{"compound": "CuAu-I ordered InGaAs2", "space_group": "P-4m2", "system": "As on In's site, In and Ga in alternate (001) planes (the real alloy is mostly random), charge +2, atom: In with 4 As at 2.61 to 2.68 Å, 4.2 Å from the defect", "method": "r²SCAN ΔSCF", "remark": "such values missed their lab check, which had only other elements; one k-point can split like atoms by about 0.3 eV", "ΔBE(In 3d) vs. defect-free bulk [eV]": 0.46, "initial-state In 3d binding-energy shift with respect to the pristine crystal [eV]": 0.47, "ΔEB(In 3d) due to final-state effects (vs. the pristine host) [eV]": -0.01}